r2SCAN+rVV10 predicts that a surface As atom (bonded to 3 Ga, and to Si of the adsorbate; 0.3 Å below the adsorbate-free surface's top heavy atom) beside the adsorbed product of the step Si2Cl6 → SiCl3* + SiCl3* (SiCl3 = trichlorosilyl) on clean GaAs(110) surface (coverage 0.74 per nm²) (remark: the product may have lower forms) has a smallest bonded As–Ga distance of 2.48 Å, a longest As-Ga bond distance of 2.58 Å and a d(As–Si_ads) of 2.33 Å.